First-principles data

Within PBEsol on HSE06 bands + spin-orbit coupling, CaAlSiH (P3m1) is found to have a one-third of the trace of the hole mobility tensor at 300 K of 360.3 cm²/(V s), a basal-plane μ_p at 300 K of 420.1 cm²/(V s) and a c-axis μ_p at 300 K of 240.8 cm²/(V s).
Within PBEsol on HSE06 bands + spin-orbit coupling, Sc₂GaN₃ (scandium gallium nitride) (I4/mmm) (remark: doubtful) is found to have a one-third of the trace of the hole mobility tensor at 300 K of 164.9 cm²/(V s) and a basal-plane μ_p at 300 K of 199.3 cm²/(V s).
germanium carbide (GeC) (R-3m) (+2.4% isotropic strain within the (0001) plane) was studied in PBEsol on HSE06 bands + spin-orbit coupling (remark: doubtful), where its one-third of the trace of the hole mobility tensor at 300 K equals 545.3 cm²/(V s), its hole mobility at 300 K averaged over directions in the strained plane equals 759.0 cm²/(V s) and its component of the hole mobility tensor normal to the strained plane at 300 K equals 118.1 cm²/(V s).
Within PBEsol on HSE06 bands + spin-orbit coupling, ScAlN₂ (scandium aluminum nitride) (P-4m2) is found to have a one-third of the trace of the hole mobility tensor at 300 K of 50.92 cm²/(V s), a basal-plane μ_p at 300 K of 29.38 cm²/(V s) and a hole mobility at 300 K averaged over directions in the strained plane of 29.38 cm²/(V s).
Within PBEsol on HSE06 bands + spin-orbit coupling, 2H-silicon carbide (P6₃mc) (+2% isotropic strain within the (0001) plane) (remark: doubtful) is found to have a one-third of the trace of the hole mobility tensor at 300 K of 388.4 cm²/(V s), a hole mobility at 300 K averaged over directions in the strained plane of 178.9 cm²/(V s) and a component of the hole mobility tensor normal to the strained plane at 300 K of 807.4 cm²/(V s). In experiments on unstrained SiC (4H), the hole mobility is 120 cm²/(V s) (300 K, maximum).
Within PBEsol on HSE06 bands + spin-orbit coupling, tetragonal lead titanate (P4mm) (+2% isotropic strain within the (001) plane) is found to have a one-third of the trace of the hole mobility tensor at 300 K of 81.28 cm²/(V s), a hole mobility at 300 K averaged over directions in the strained plane of 100.4 cm²/(V s) and a component of the hole mobility tensor normal to the strained plane at 300 K of 43.00 cm²/(V s).
InAlP₂ (indium aluminum phosphide) (P-4m2) (uniaxially strained by +0.8% along [110]) was studied in PBEsol on HSE06 bands + spin-orbit coupling, where its one-third of the trace of the hole mobility tensor at 300 K equals 212.0 cm²/(V s), its hole mobility along the stress direction at 300 K equals 192.2 cm²/(V s) and its average hole mobility perpendicular to the stress at 300 K equals 221.9 cm²/(V s).
Al₂AsSb (P-4m2) (+2% isotropic strain within the (001) plane) was studied in PBEsol on HSE06 bands + spin-orbit coupling (remark: doubtful), where its one-third of the trace of the hole mobility tensor at 300 K equals 308.2 cm²/(V s) and its hole mobility at 300 K averaged over directions in the strained plane equals 281.4 cm²/(V s).
Within PBEsol on HSE06 bands + spin-orbit coupling, B₂PSb (R3m) (uniaxially strained by +1.5% along [0001]) (remark: doubtful) is found to have a one-third of the trace of the hole mobility tensor at 300 K of 2273 cm²/(V s), a hole mobility along the stress direction at 300 K of 903.5 cm²/(V s) and an average hole mobility perpendicular to the stress at 300 K of 2957 cm²/(V s).
magnesium silicide (Mg₂Si) (Fm-3m) was studied in PBEsol on HSE06 bands + spin-orbit coupling (remark: doubtful), where its one-third of the trace of the hole mobility tensor at 300 K equals 154.3 cm²/(V s), its hole mobility along the stress direction at 300 K equals 154.3 cm²/(V s) and its average hole mobility perpendicular to the stress at 300 K equals 154.3 cm²/(V s). Measurements on it find a hole mobility of 70 cm²/(V s) (antifluorite, 298 K).
wurtzite BP (P63mc) (-2.4% biaxial strain in the (11-20) plane) was studied in PBEsol on HSE06 bands + spin-orbit coupling, where its one-third of the trace of the hole mobility tensor at 300 K equals 3845 cm²/(V s) and its hole mobility at 300 K averaged over directions in the strained plane equals 4268 cm²/(V s). In experiments on unstrained BP (sphalerite, low-temperature, F-43m), the hole mobility is 70 cm²/(V s) (298 K).